{"formula": "a Si dangling bond (backed by three C) with added O near the interface of SiO2 on the polar faces of 4H-SiC", "case": "0.8 Å into the 4H-SiC from interface 1, the Si face, (0001), of 4H-SiC against SiO2", "xc": "TASK", "remark": "one site in one model; one charge is only metastable; a lower structure may be missing; the passivant also bonds to other atoms; the defect moves or rebonds away from this site; the same calculation in HSE06 missed its lab check", "thermodynamic transition level ε(+1/-1) relative to the 4H-SiC valence band maximum [eV]": -0.06}